{"formula": "2H-aluminium nitride", "case": "Li_Al–Hf_Al, charge +1, spin 1, about Cs symmetry, nucleus: Al with 4 N at 1.87 to 1.89 Å, 1.89 Å from the atom with the most spin, mean of 2 alike, the higher in isotropic coupling's size of 2 such", "xc": "PBEsol on HSE06 geometries", "aluminum-27 nuclear quadrupole coupling eQV_zz/h [MHz]": 3.12, "integrated spin magnetization in the atom's Voronoi volume [electrons]": 0.000}